{"compound": "Au4 Co1 Mg3", "space_group": "I4/mmm", "method": "BEEF-vdW", "magnetization M [μB per atom]": 0.21}
{"compound": "FeCoPd4Ni10", "space_group": "C2/m", "method": "HSE12s", "density of electronic states g(E) within roughly 0.4 eV on either side of the Fermi level [states/eV per atom]": 0.246, "near-EF spin polarization [%]": -22.08, "largest local spin magnetic moment μ_spin [μ_B]": 3.400}
{"compound": "Co1 Fe1 Ga1", "space_group": "P63/mmc", "method": "PBEsol+SOC", "magnetization M [μB per atom]": 1.05}
{"compound": "ScRuAl5", "space_group": "P4/mmm", "method": "PET-OMat-S (machine-learned potential)", "bulk modulus B [GPa]": 99}
{"compound": "ZrRhAl5", "space_group": "P4/mmm", "method": "SOGGA", "stiffness matrix element C33 [GPa]": 244.9, "stiffness matrix element C44 [GPa]": 76.65, "ν_VRH": 0.240, "polycrystalline longitudinal elastic wave velocity vl [km/s]": 6.962, "isotropic aggregate VS [km/s]": 4.073, "Debye temperature ΘD from the average sound velocity [K]": 527.1}
{"compound": "Ba2AlNbO6", "space_group": "Fm-3m", "method": "SevenNet-l3i5 (machine-learned potential)", "formation enthalpy [eV per atom]": -2.88}
{"compound": "C3H6N10Te3", "space_group": "P1", "system": "at p = 2 GPa", "method": "r²SCAN+D3(BJ)", "cell volume per atom [Å3/atom]": 11.8}
{"compound": "Li2UTe3", "space_group": "C2/m", "method": "SevenNet-0 (machine-learned potential)", "remark": "without LO-TO splitting", "ω_max(Γ) [cm^-1]": 212}